Calculated properties

We ran r2SCAN+rVV10 on the reaction O-H* + MoOCl4 → O-MoOCl3* + HCl on amorphous Al2O3 with 7.2 OH per nm² (1.11 nm² cell) (remark: not checked against measurements; one patch of a glass that a learned potential made; the slab has a lower form) and found that its overall reaction energy, separated reactants to separated products (annealed surface) is -1.30 eV. We ran r2SCAN+rVV10 on one Co adatom on freestanding perfect 1H-WSe2 monolayer with the in-plane lattice expanded by 6% biaxially (at the transition state for crossing the sheet) and found that its energy required to deform the sheet is 2.03 eV. When MoO2(HBr)(NH2) on Mo/N-terminated β-Mo2N(001) is calculated with rev-vdW-DF2 (remark: some starts fell apart, so it may be short-lived), the shortest bond from adsorbate Mo to surface Mo is 2.71 angstrom, the smallest bond length between N of the adsorbate and Mo of the surface is 2.16 angstrom, the smallest bond length between O of the adsorbate and Mo of the surface is 2.00 angstrom, the intramolecular Mo–Br bond length of the adsorbed species is 2.80 angstrom, the intramolecular Br–H bond length of the adsorbed species is 1.51 angstrom and the intramolecular Mo–N bond length of the adsorbed species is 2.17 angstrom. When monoclinic BaZn2 (C2/c) (DFT structure at the r2SCAN level, a axis longest and c shortest) is calculated with DFT (r2SCAN) (remark: in the main functional it relaxed into a higher symmetry), the Fermi velocity averaged over the Fermi surface is 5.56 ×10⁵ m/s. We ran DD-PBE0 on HSE06 geometries on F on the O site paired with a vacant Ga site in β-gallium sesquioxide (charge 0, spin 1, on the Ga site with 4 O at a mean 1.84 Å and the O site with 3 Ga at a mean 1.91 Å, about C1 symmetry, nucleus: Ga with 4 O at 1.83 to 1.87 Å, 3.53 Å from the atom with the most spin) and found that its C_Q(⁶⁹Ga) is -22.1 MHz and its integrated spin magnetization in the atom's Voronoi volume is -0.005 electrons. We ran ωB97M(2)//PBE0-D3(BJ) on the gas-phase reaction Hf(OMe)4 → Hf(OMe)3 + OMe (remark: not checked against measurements) and found that its ΔH_diss(298 K) of the bond is 484.6 kJ/mol. We ran ωB97M-V//PBE0-D3(BJ) on the gas-phase reaction Y(iPr)3 → YH(iPr)2 + propene (remark: not checked against measurements) and found that its reaction enthalpy at 298 K is 93.5 kJ/mol, its free energy change ΔG for the reaction at 298 K, 1 bar is 42 kJ/mol, its free energy change ΔG for the reaction at 500 K, 1 bar is 5 kJ/mol and its free energy change ΔG for the reaction at 700 K, 1 bar is -32 kJ/mol. We ran PBEsol on r2SCAN geometries on carbon on the silicon sublattice at the (110) stacking fault in tetragonal tungsten silicide (WSi2) (I4/mmm) (R = 1/4[1-11]) (remark: not checked against measurements; a lower structure may be missing) and found that its ΔE_seg (site adjacent to the fault plane, nearest position, negative = segregation favored) is 0.055 eV and its E_seg at the most stable site near the fault, negative for binding is -0.092 eV. We ran ωB97X-D3(BJ) on gaseous Hf(OSiH2OSiH2CH3)(MeCp)2(CH3) and found that its dipole moment μ is 2.69 D. When an F atom (bonded to Hf) of intact adsorbed HfF4 on pristine tungsten (110) substrate (adsorbate coverage of 0.88 per nm²) is calculated with r2SCAN ΔSCF on r2SCAN+rVV10 geometries (remark: not checked against measurements), the ΔE_B(F 1s) relative to Hf-bonded F in HfF4 gas with the surface's pre-adsorption work function added is -3.14 eV, the initial-state part of BE(F 1s) + Φ(adsorbate-free surface) − BE(1s of Hf-bonded F in HfF4 gas) is -0.74 eV and the final-state term of ΔBE(F 1s) vs. F bonded to Hf in gas-phase HfF4, after adding the work function Φ of the adsorbate-free surface is -2.40 eV. We ran r2SCAN+rVV10 on a Zr atom (bonded to 4 Cl, and to O of the surface) of intact adsorbed ZrCl4 on dried amorphous SiO2 surface with strained, exposed Si and a free OH density of 1.4 nm⁻² (adsorbate coverage of 0.69 per nm²) (remark: one small patch, and a learned potential made the glass; the surface is metastable, as it has a lower form; at best metastable, as a reacted form is lower) and found that its shortest Zr–Cl bond length is 2.34 angstrom, its longest Zr-Cl bond distance is 2.39 angstrom, its adsorbate–substrate bond distance d(Zr–O) is 2.35 angstrom and its vertical distance above the highest heavy atom of the adsorbate-free surface is 0.6 angstrom. We ran r2SCAN+rVV10 on an m-HfO2 (-111) slab in vacuum (P21/c, 6 cation layers) (bare, doped with 2 N for O and 1 O vacancy per 44 Å² cell, dopants in the second cation layer) (remark: not checked against measurements) and found that its reaction energy for N doping by NH3 with H2O given off is 3.242 eV per N and its doping-induced change in the vacuum level difference (dopant-side surface minus opposite surface) is 0.33 eV. We ran r2SCAN+rVV10 on zinc blende Al0.75Sc0.25N doped with Zr on 12.5% of cation sites, charge-compensated by cation vacancies on 4.17% of cation sites (fully relaxed, single Al28Sc12Zr6N48 SQS) (remark: not checked against measurements) and found that its relative energy with respect to the wurtzite phase is 161.0 meV per formula unit. We ran transition-state theory on PBE0-D3(BJ) on the gas-phase reaction Bi(NEt2)3 → BiH(NEt2)2 + EtN=CHMe (remark: not checked against measurements) and found that its decadic logarithm of k∞ in s⁻¹ at a temperature of 200 °C is -9.9, its decadic logarithm of k∞ in s⁻¹ at a temperature of 300 °C is -5.8 and its decadic logarithm of k∞ in s⁻¹ at a temperature of 400 °C is -2.9. We ran DFT (r2SCAN) on an Mo atom inserted into amorphous In2O3 (E_F − E_VBM = E_g/2) (remark: not checked against measurements; a learned potential made the glass; the cell was lower at charge +5, which isn't counted) and found that its energetically favoured charge state is 6 e. We ran PBEsol ΔSCF on r2SCAN geometries on W on Hf's site next to interstitial O in HfZrO4 (Pc) (polar orthorhombic phase, Hf and Zr in alternate (001) planes, charge +2, on the O site with 2 Zr at 2.04 to 2.16 Å and 1 Hf at 2.13 Å, atom: Zr with 8 O at 2.09 to 2.32 Å, 2.1 Å from the defect) (remark: such values missed their lab check, which had only other elements) and found that its Zr 3d core-level shift relative to the perfect crystal is 0.26 eV.